Simulation summary

ZnLiCsSe2 [I-4m2, tetragonal] | PET-OMat-S (machine-learned potential) | lowest ω_opt(Γ) (< 0 if imaginary): 48.15 cm⁻¹